Calculated properties

| compound | symmetry | case | functional | remark | result |
|---|---|---|---|---|---|
| Ga2Te5 | Cc | electrons | r2SCAN+SOC | The undoped crystal's own electrons and holes change the coefficient by 10 μV/K or more up to 10¹⁹ per cm³ at 900 K, and the second set's often at heavier doping and lower temperature too. Those values hang on the gap, and on giving electrons and holes the same relaxation time. r2SCAN usually makes a gap too narrow. HSE06 gives these bands a gap of 1.11 eV | Seebeck coefficient at 900 K and a carrier concentration of 1e+18 cm⁻³ -330 uV/K; Seebeck coefficient at 900 K and a carrier concentration of 1e+19 cm⁻³ -444 uV/K; Seebeck coefficient at 900 K and a carrier concentration of 1e+20 cm⁻³ -256 uV/K; Seebeck coefficient at 900 K and a carrier concentration of 1e+21 cm⁻³ -73 uV/K |
| orthorhombic SrNb2O4 | Pbcm | free carriers (electrons) | r2SCAN+SOC | - | Seebeck coefficient at 900 K and a carrier concentration of 1e+18 cm⁻³ -724 uV/K; Seebeck coefficient at 900 K and a carrier concentration of 1e+19 cm⁻³ -530 uV/K; Seebeck coefficient at 900 K and a carrier concentration of 1e+20 cm⁻³ -331 uV/K; Seebeck coefficient at 900 K and a carrier concentration of 1e+21 cm⁻³ -135 uV/K |
| monoclinic Hf(SeO3)2 | P21/c | free carriers (electrons) | HSE06+SOC | - | Seebeck coefficient at 900 K and a carrier concentration of 1e+18 cm⁻³ -723 uV/K; Seebeck coefficient at 900 K and a carrier concentration of 1e+19 cm⁻³ -525 uV/K; Seebeck coefficient at 900 K and a carrier concentration of 1e+20 cm⁻³ -330 uV/K; Seebeck coefficient at 900 K and a carrier concentration of 1e+21 cm⁻³ -153 uV/K |
| monoclinic BaPd(SeO3)2 | C2/c | hole-type charge carriers | r2SCAN+SOC | - | Seebeck coefficient at 900 K and a carrier concentration of 1e+18 cm⁻³ 728 uV/K; Seebeck coefficient at 900 K and a carrier concentration of 1e+19 cm⁻³ 530 uV/K; Seebeck coefficient at 900 K and a carrier concentration of 1e+20 cm⁻³ 333 uV/K; Seebeck coefficient at 900 K and a carrier concentration of 1e+21 cm⁻³ 143 uV/K |
| orthorhombic RbSr4(BO3)3 | Ama2 | free carriers (electrons) | HSE06+SOC | - | Seebeck coefficient at 900 K and a carrier concentration of 1e+18 cm⁻³ -541 uV/K; Seebeck coefficient at 900 K and a carrier concentration of 1e+19 cm⁻³ -344 uV/K; Seebeck coefficient at 900 K and a carrier concentration of 1e+20 cm⁻³ -162 uV/K |
| orthorhombic IrGa2 | Cmcm | free carriers (electrons) | r2SCAN+SOC | The undoped crystal's own electrons and holes change the coefficient by 10 μV/K or more up to 10²¹ per cm³ at 300 K, up to 10²¹ at 600 K and up to 10²¹ at 900 K, and the second set's often at heavier doping and lower temperature too. Those values, of which some even have their sign reversed, hang on the overlap, and on giving electrons and holes the same relaxation time. HSE06 gives these bands no gap | Seebeck coefficient at 900 K and a carrier concentration of 1e+18 cm⁻³ 4 uV/K; Seebeck coefficient at 900 K and a carrier concentration of 1e+19 cm⁻³ 4 uV/K; Seebeck coefficient at 900 K and a carrier concentration of 1e+20 cm⁻³ 4 uV/K; Seebeck coefficient at 900 K and a carrier concentration of 1e+21 cm⁻³ 8 uV/K |
| monoclinic Ag2SiSe3 | Cc | hole-type charge carriers | r2SCAN+SOC | - | Seebeck coefficient at 900 K and a carrier concentration of 1e+18 cm⁻³ 760 uV/K; Seebeck coefficient at 900 K and a carrier concentration of 1e+19 cm⁻³ 563 uV/K; Seebeck coefficient at 900 K and a carrier concentration of 1e+20 cm⁻³ 365 uV/K; Seebeck coefficient at 900 K and a carrier concentration of 1e+21 cm⁻³ 165 uV/K |
| orthorhombic Sr2SnSeS3 | Ama2 | free carriers (electrons) | r2SCAN+SOC | - | Seebeck coefficient at 900 K and a carrier concentration of 1e+18 cm⁻³ -658 uV/K; Seebeck coefficient at 900 K and a carrier concentration of 1e+19 cm⁻³ -460 uV/K; Seebeck coefficient at 900 K and a carrier concentration of 1e+20 cm⁻³ -270 uV/K; Seebeck coefficient at 900 K and a carrier concentration of 1e+21 cm⁻³ -110 uV/K |
| wurtzite ZnTe | P63mc | hole-type charge carriers | HSE06+SOC | - | Seebeck coefficient at 900 K and a carrier concentration of 1e+18 cm⁻³ 598 uV/K; Seebeck coefficient at 900 K and a carrier concentration of 1e+19 cm⁻³ 402 uV/K; Seebeck coefficient at 900 K and a carrier concentration of 1e+20 cm⁻³ 217 uV/K; Seebeck coefficient at 900 K and a carrier concentration of 1e+21 cm⁻³ 74 uV/K |
| cubic Sr2AuAs | Fm-3m | free carriers (electrons) | r2SCAN+SOC | The undoped crystal's own electrons and holes change the coefficient by 10 μV/K or more up to 10¹⁸ per cm³ at 600 K and up to 10¹⁹ at 900 K, and the second set's often at heavier doping and lower temperature too. Those values hang on the gap, and on giving electrons and holes the same relaxation time. r2SCAN usually makes a gap too narrow. HSE06 gives these bands a gap of 0.72 eV | Seebeck coefficient at 900 K and a carrier concentration of 1e+18 cm⁻³ -169 uV/K; Seebeck coefficient at 900 K and a carrier concentration of 1e+19 cm⁻³ -432 uV/K; Seebeck coefficient at 900 K and a carrier concentration of 1e+20 cm⁻³ -292 uV/K; Seebeck coefficient at 900 K and a carrier concentration of 1e+21 cm⁻³ -126 uV/K |
| trigonal BaCu2SnS4 | P3121 | free carriers (electrons) | r2SCAN+SOC | The undoped crystal's own electrons and holes change the coefficient by 10 μV/K or more up to 10¹⁸ per cm³ at 900 K, and the second set's often at heavier doping and lower temperature too. Those values hang on the gap, and on giving electrons and holes the same relaxation time. r2SCAN usually makes a gap too narrow. HSE06 gives these bands a gap of 1.60 eV | Seebeck coefficient at 900 K and a carrier concentration of 1e+18 cm⁻³ -386 uV/K; Seebeck coefficient at 900 K and a carrier concentration of 1e+19 cm⁻³ -238 uV/K; Seebeck coefficient at 900 K and a carrier concentration of 1e+20 cm⁻³ -95 uV/K |
| monoclinic AgP3S6 | P2/c | hole-type charge carriers | HSE06+SOC | - | Seebeck coefficient at 900 K and a carrier concentration of 1e+18 cm⁻³ 766 uV/K; Seebeck coefficient at 900 K and a carrier concentration of 1e+19 cm⁻³ 567 uV/K; Seebeck coefficient at 900 K and a carrier concentration of 1e+20 cm⁻³ 369 uV/K; Seebeck coefficient at 900 K and a carrier concentration of 1e+21 cm⁻³ 174 uV/K |
| rhombohedral BaNb2V2O11 | R-3m | free carriers (electrons) | HSE06+SOC | - | Seebeck coefficient at 900 K and a carrier concentration of 1e+18 cm⁻³ -731 uV/K; Seebeck coefficient at 900 K and a carrier concentration of 1e+19 cm⁻³ -533 uV/K; Seebeck coefficient at 900 K and a carrier concentration of 1e+20 cm⁻³ -339 uV/K; Seebeck coefficient at 900 K and a carrier concentration of 1e+21 cm⁻³ -164 uV/K |
| rhombohedral InGeTe3 | R-3 | free carriers (electrons) | r2SCAN+SOC | The undoped crystal's own electrons and holes change the coefficient by 10 μV/K or more up to 10¹⁹ per cm³ at 900 K, and the second set's often at heavier doping and lower temperature too. Those values hang on the gap, and on giving electrons and holes the same relaxation time. r2SCAN usually makes a gap too narrow. HSE06 gives these bands a gap of 0.95 eV | Seebeck coefficient at 900 K and a carrier concentration of 1e+18 cm⁻³ -281 uV/K; Seebeck coefficient at 900 K and a carrier concentration of 1e+19 cm⁻³ -441 uV/K; Seebeck coefficient at 900 K and a carrier concentration of 1e+20 cm⁻³ -267 uV/K; Seebeck coefficient at 900 K and a carrier concentration of 1e+21 cm⁻³ -96 uV/K |
| BaLaAgO3 | P21/m | electrons | HSE06+SOC | - | Seebeck coefficient at 900 K and a carrier concentration of 1e+18 cm⁻³ -717 uV/K; Seebeck coefficient at 900 K and a carrier concentration of 1e+19 cm⁻³ -519 uV/K; Seebeck coefficient at 900 K and a carrier concentration of 1e+20 cm⁻³ -325 uV/K; Seebeck coefficient at 900 K and a carrier concentration of 1e+21 cm⁻³ -150 uV/K |
| defect chalcopyrite ZnGa2Te4 | I-4 | free carriers (electrons) | HSE06+SOC | - | Seebeck coefficient at 900 K and a carrier concentration of 1e+18 cm⁻³ -640 uV/K; Seebeck coefficient at 900 K and a carrier concentration of 1e+19 cm⁻³ -443 uV/K; Seebeck coefficient at 900 K and a carrier concentration of 1e+20 cm⁻³ -257 uV/K; Seebeck coefficient at 900 K and a carrier concentration of 1e+21 cm⁻³ -111 uV/K |
| cubic perovskite SrSiO3 | - | free carriers (electrons) | HSE06+SOC | - | Seebeck coefficient at 900 K and a carrier concentration of 1e+18 cm⁻³ -495 uV/K; Seebeck coefficient at 900 K and a carrier concentration of 1e+19 cm⁻³ -299 uV/K; Seebeck coefficient at 900 K and a carrier concentration of 1e+20 cm⁻³ -125 uV/K |
| rhombohedral MgSb2Te4 | R-3m | hole-type charge carriers | r2SCAN+SOC | The undoped crystal's own electrons and holes change the coefficient by 10 μV/K or more up to 10¹⁸ per cm³ at 600 K and up to 10¹⁹ at 900 K, and the second set's often at heavier doping and lower temperature too. Those values, of which some even have their sign reversed, hang on the gap, and on giving electrons and holes the same relaxation time. r2SCAN usually makes a gap too narrow. HSE06 gives these bands a gap of 0.48 eV | Seebeck coefficient at 900 K and a carrier concentration of 1e+18 cm⁻³ -107 uV/K; Seebeck coefficient at 900 K and a carrier concentration of 1e+19 cm⁻³ 161 uV/K; Seebeck coefficient at 900 K and a carrier concentration of 1e+20 cm⁻³ 205 uV/K; Seebeck coefficient at 900 K and a carrier concentration of 1e+21 cm⁻³ 150 uV/K |
| β-GaO(OH) | - | hole-type charge carriers | HSE06+SOC | - | Seebeck coefficient at 900 K and a carrier concentration of 1e+18 cm⁻³ 878 uV/K; Seebeck coefficient at 900 K and a carrier concentration of 1e+19 cm⁻³ 680 uV/K; Seebeck coefficient at 900 K and a carrier concentration of 1e+20 cm⁻³ 482 uV/K; Seebeck coefficient at 900 K and a carrier concentration of 1e+21 cm⁻³ 291 uV/K |
| orthorhombic MgTa2N4 | Cmcm | hole-type charge carriers | r2SCAN+SOC | The undoped crystal's own electrons and holes change the coefficient by 10 μV/K or more up to 10¹⁸ per cm³ at 900 K, and the second set's often at heavier doping and lower temperature too. Those values hang on the gap, and on giving electrons and holes the same relaxation time. r2SCAN usually makes a gap too narrow. HSE06 gives these bands a gap of 1.29 eV | Seebeck coefficient at 900 K and a carrier concentration of 1e+18 cm⁻³ 280 uV/K; Seebeck coefficient at 900 K and a carrier concentration of 1e+19 cm⁻³ 426 uV/K; Seebeck coefficient at 900 K and a carrier concentration of 1e+20 cm⁻³ 260 uV/K; Seebeck coefficient at 900 K and a carrier concentration of 1e+21 cm⁻³ 148 uV/K |
| triclinic CuScW2O8 | P-1 | free carriers (electrons) | r2SCAN+SOC | The undoped crystal's own electrons and holes change the coefficient by 10 μV/K or more up to 10¹⁹ per cm³ at 900 K, and the second set's often at heavier doping and lower temperature too. Those values hang on the gap, and on giving electrons and holes the same relaxation time. r2SCAN usually makes a gap too narrow. HSE06 gives these bands a gap of 2.08 eV | Seebeck coefficient at 900 K and a carrier concentration of 1e+18 cm⁻³ -466 uV/K; Seebeck coefficient at 900 K and a carrier concentration of 1e+19 cm⁻³ -582 uV/K; Seebeck coefficient at 900 K and a carrier concentration of 1e+20 cm⁻³ -396 uV/K; Seebeck coefficient at 900 K and a carrier concentration of 1e+21 cm⁻³ -201 uV/K |
| monoclinic BaBiO2(NO3) | Cm | hole-type charge carriers | HSE06+SOC | - | Seebeck coefficient at 900 K and a carrier concentration of 1e+18 cm⁻³ 738 uV/K; Seebeck coefficient at 900 K and a carrier concentration of 1e+19 cm⁻³ 540 uV/K; Seebeck coefficient at 900 K and a carrier concentration of 1e+20 cm⁻³ 343 uV/K; Seebeck coefficient at 900 K and a carrier concentration of 1e+21 cm⁻³ 151 uV/K |
| monoclinic Cu2ZnSnTe2Se2 | C2 | hole-type charge carriers | r2SCAN+SOC | The undoped crystal's own electrons and holes change the coefficient by 10 μV/K or more up to 10¹⁹ per cm³ at 300 K, up to 10²⁰ at 600 K and up to 10²⁰ at 900 K, and the second set's often at heavier doping and lower temperature too. Those values, of which some even have their sign reversed, hang on the gap, and on giving electrons and holes the same relaxation time. r2SCAN usually makes a gap too narrow. HSE06 gives these bands a gap of 0.50 eV | Seebeck coefficient at 900 K and a carrier concentration of 1e+18 cm⁻³ -48 uV/K; Seebeck coefficient at 900 K and a carrier concentration of 1e+19 cm⁻³ -32 uV/K; Seebeck coefficient at 900 K and a carrier concentration of 1e+20 cm⁻³ 113 uV/K; Seebeck coefficient at 900 K and a carrier concentration of 1e+21 cm⁻³ 128 uV/K |
| NbFeSb | F-43m | electrons | HSE06+SOC | - | Seebeck coefficient at 900 K and a carrier concentration of 1e+18 cm⁻³ -604 uV/K; Seebeck coefficient at 900 K and a carrier concentration of 1e+19 cm⁻³ -414 uV/K; Seebeck coefficient at 900 K and a carrier concentration of 1e+20 cm⁻³ -226 uV/K; Seebeck coefficient at 900 K and a carrier concentration of 1e+21 cm⁻³ -103 uV/K |
| monoclinic SeS2 | C2 | free carriers (electrons) | r2SCAN+SOC | - | Seebeck coefficient at 900 K and a carrier concentration of 1e+18 cm⁻³ -761 uV/K; Seebeck coefficient at 900 K and a carrier concentration of 1e+19 cm⁻³ -563 uV/K; Seebeck coefficient at 900 K and a carrier concentration of 1e+20 cm⁻³ -368 uV/K; Seebeck coefficient at 900 K and a carrier concentration of 1e+21 cm⁻³ -192 uV/K |
| AgPF6 | Fm-3m | holes | HSE06+SOC | The holes are so heavy that they may hop rather than move in bands, which the calculation assumes | Seebeck coefficient at 900 K and a carrier concentration of 1e+18 cm⁻³ 878 uV/K; Seebeck coefficient at 900 K and a carrier concentration of 1e+19 cm⁻³ 680 uV/K; Seebeck coefficient at 900 K and a carrier concentration of 1e+20 cm⁻³ 481 uV/K; Seebeck coefficient at 900 K and a carrier concentration of 1e+21 cm⁻³ 281 uV/K |
| tetragonal ordered ZnSn0.5Si0.5As2 | I-42m | hole-type charge carriers | r2SCAN+SOC | The undoped crystal's own electrons and holes change the coefficient by 10 μV/K or more up to 10¹⁹ per cm³ at 600 K and up to 10¹⁹ at 900 K, and the second set's often at heavier doping and lower temperature too. Those values, of which some even have their sign reversed, hang on the gap, and on giving electrons and holes the same relaxation time. r2SCAN usually makes a gap too narrow. HSE06 gives these bands a gap of 0.69 eV | Seebeck coefficient at 900 K and a carrier concentration of 1e+18 cm⁻³ -85 uV/K; Seebeck coefficient at 900 K and a carrier concentration of 1e+19 cm⁻³ 138 uV/K; Seebeck coefficient at 900 K and a carrier concentration of 1e+20 cm⁻³ 248 uV/K; Seebeck coefficient at 900 K and a carrier concentration of 1e+21 cm⁻³ 118 uV/K |
| rhombohedral SrAl2Sb2 | R-3m | free carriers (electrons) | HSE06+SOC | - | Seebeck coefficient at 900 K and a carrier concentration of 1e+18 cm⁻³ -58 uV/K; Seebeck coefficient at 900 K and a carrier concentration of 1e+19 cm⁻³ -219 uV/K; Seebeck coefficient at 900 K and a carrier concentration of 1e+20 cm⁻³ -242 uV/K; Seebeck coefficient at 900 K and a carrier concentration of 1e+21 cm⁻³ -90 uV/K |
| AlTi4N3 | P63/mmc | holes | HSE06+SOC | - | Seebeck coefficient at 900 K and a carrier concentration of 1e+18 cm⁻³ -33 uV/K; Seebeck coefficient at 900 K and a carrier concentration of 1e+19 cm⁻³ -33 uV/K; Seebeck coefficient at 900 K and a carrier concentration of 1e+20 cm⁻³ -30 uV/K; Seebeck coefficient at 900 K and a carrier concentration of 1e+21 cm⁻³ -11 uV/K |
| tetragonal MgIn2GeN4 | I-42m | hole-type charge carriers | r2SCAN+SOC | The undoped crystal's own electrons and holes change the coefficient by 10 μV/K or more up to 10¹⁸ per cm³ at 900 K, and the second set's often at heavier doping and lower temperature too. Those values hang on the gap, and on giving electrons and holes the same relaxation time. r2SCAN usually makes a gap too narrow. HSE06 gives these bands a gap of 1.94 eV | Seebeck coefficient at 900 K and a carrier concentration of 1e+18 cm⁻³ 796 uV/K; Seebeck coefficient at 900 K and a carrier concentration of 1e+19 cm⁻³ 610 uV/K; Seebeck coefficient at 900 K and a carrier concentration of 1e+20 cm⁻³ 413 uV/K; Seebeck coefficient at 900 K and a carrier concentration of 1e+21 cm⁻³ 229 uV/K |
| chalcopyrite CuAlSe2 | - | free carriers (electrons) | r2SCAN+SOC | - | Seebeck coefficient at 900 K and a carrier concentration of 1e+18 cm⁻³ -406 uV/K; Seebeck coefficient at 900 K and a carrier concentration of 1e+19 cm⁻³ -218 uV/K; Seebeck coefficient at 900 K and a carrier concentration of 1e+20 cm⁻³ -92 uV/K |
| orthorhombic KCuO2 | Cmcm | hole-type charge carriers | r2SCAN+SOC | The undoped crystal's own electrons and holes change the coefficient by 10 μV/K or more up to 10¹⁸ per cm³ at 900 K, and the second set's often at heavier doping and lower temperature too. Those values hang on the gap, and on giving electrons and holes the same relaxation time. r2SCAN usually makes a gap too narrow. HSE06 gives these bands a gap of 2.97 eV | Seebeck coefficient at 900 K and a carrier concentration of 1e+18 cm⁻³ 372 uV/K; Seebeck coefficient at 900 K and a carrier concentration of 1e+19 cm⁻³ 650 uV/K; Seebeck coefficient at 900 K and a carrier concentration of 1e+20 cm⁻³ 461 uV/K; Seebeck coefficient at 900 K and a carrier concentration of 1e+21 cm⁻³ 264 uV/K |